Computed values

LAK on r2SCAN geometries gives an O atom (bonded to 2 In, 1 Ga and 1 Zn; to 1 In, 1 Ga and 1 Zn without the defect; 2.49 Å from the defect) at interstitial H (charge -1; as H on metal; nearest metals Ga at 1.6 Å, Zn at 2.0 Å, Zn at 2.4 Å, Ga at 3.1 Å and Zn at 3.1 Å) in a-InGaZnO4 model prepared by cooling at 3 K/ps (remark: such values missed their lab check; a learned potential made the glass; usually not the lowest form at this charge) a quadrupole coupling C_Q of ¹⁷O of 1.61 MHz.